At the r²SCAN+rVV10 level, single cesium atom on free-standing monolayer 1H-MoS2 with O in place of both S atoms of one column (at the relaxed adatom position) (remark: this method missed its lab check) shows an absolute out-of-plane displacement from the sheet mid-plane of 3.91 Å.
At the r²SCAN+rVV10 level, a 4-atom Mg cluster on Ru(0001), with a quarter layer of O in hcp hollows (2×2) (remark: the slab's magnetism may be an artefact; this method missed its lab check; reactions weren't searched for, so a lower one may exist) shows an energy of a surface-bond-breaking form relative to the ground-state intact form of -3.07 eV.
At the binary-encounter-Bethe (BEB) theory on G0W0 levels//ωB97X-D3(BJ) level, gaseous RuO2H (name: hydridodioxoruthenium) (remark: not checked against measurements) shows a maximum total electron ionization cross section σ_max of 8.38 Å² and an electron ionization (EI) cross-section peak energy of 90 eV.
According to rev-vdW-DF2, Al(dmap)Cl2 adsorbed on Al-terminated Ni2Al3(10-11) (dmap: 1-dimethylamino-2-propoxide) (remark: this method missed its lab check on binding energies) has a harmonic Gibbs free energy of adsorption at 10 Pa and 200 °C of -0.68 eV, a harmonic Gibbs free energy of adsorption at 10 Pa and 300 °C of -0.40 eV and a harmonic Gibbs free energy of adsorption at 10 Pa and 400 °C of -0.12 eV.
At the r²SCAN+rVV10 level, atomic Si on a single ZrS2 sheet (1T polytype, isolated adatom) (remark: this method missed its lab check on barriers; may depend on the cell and k-mesh) shows an adatom migration barrier for hopping in the most favorable direction of 0.565 eV.
According to rev-vdW-DF2, adsorbed N atom on Ti5Si3(0001) with mixed Si–Ti termination (remark: this method missed its lab check; the program warned about an electronic state; an adsorbed atom has sunk below the surface) has a reaction energy of formation from gaseous NH3 and gaseous H2 of -3.50 eV.
According to r2SCAN meta-GGA, a Zn atom (bonded to 5 O; 3.55 Å from the defect) at interstitial H (charge +1; as a hydroxyl; nearest metals Ga at 2.3 Å, Zn at 2.4 Å, Zn at 2.4 Å, Ga at 2.7 Å and Ga at 3.0 Å) in amorphous In-Ga-Zn-O (In:Ga:Zn = 1:4:1) (remark: such values missed their lab check; a learned potential made the glass; the sign means little, as η is near 1) has a ⁶⁷Zn C_Q of -27.0 MHz and a quadrupolar asymmetry parameter η_Q of 0.91.
According to r²SCAN+rVV10, the band of the bend of CH bonded to two C and Co (mixed with the C-C stretch of CH bonded to two C and Co; the 3rd highest in wavenumber of 6 such; 2 modes per cell) at the reacting site after the step CoCp(CO)2 → Co(C5H5)(CO)* + CO* on bare Mo(110) (1.1 nm² cell) (remark: not checked against measurements; the product may have lower forms) has a surface-normal component of the infrared intensity per cell of 0.1 km/mol.
According to ωB97X-D3(BJ), the gas-phase conversion of Sn(OH)Cl to Sn(OH)2 via protonolysis by H2O with release of HCl has a Sn–Cl interatomic distance for the bond that reacts in the first reactant of 2.37 Å, a Mayer bond order of the reacting Sn-Cl bond in the first reactant of 0.94, a Sn partial charge in the first reactant (Hirshfeld scheme) of 0.52 e, a separation between the H and O atoms of the second reactant's reacting bond of 0.96 Å and a Mayer bond order (MBO) of the reactive H–O bond in the second reactant of 1.00.
According to B3LYP-D4/C-PCM with no outer waters, [Cd(C5H7O2)(OH)(H2O)2] (solvent: water) (distorted trigonal bipyramidal, singlet, ligand bound by 2 carbonyl O; ligand, in any protonation state: acetylacetonate) has a largest harmonic vibrational wave number ν̃ of 3839 1/cm.
At the RPBE//rev-vdW-DF2 level, SiH2Cl2* → SiHCl2* + H* on the Si-terminated CoSi2(111) surface with 0.7 iPr-DAD/nm² preadsorbed (1.49 nm² cell, iPr-dad: 1,4-diisopropyl-1,4-diazabutadiene) (remark: not checked against measurements) shows a ΔE_r (each adsorbed species calculated separately) of -0.85 eV.
At the r²SCAN+rVV10 level, the etch step HCl(g) → Cl (on 1 In) + H (on 1 As) (HCl splitting its H-Cl bond, starting over In and As) on clean In0.5Ga0.5As(110) surface (1.46 nm² slab model) (remark: the alloy is an ordered stand-in; charges from the smooth valence density) shows a total Bader charge Q of the gas-derived atoms in the adsorbed-product structure of -0.82 e.